crystal, system, method, d(As–O_phenolic) [Å], As–O distance (terminal oxo) [Å]
[AsO2(C6H4O2)]3- (solvent: water), "trigonal pyramidal, singlet, ligand bound by 1 phenolic O; ligand, in any protonation state: catecholate", B3LYP-D4/C-PCM with no outer waters, 2.021, 1.734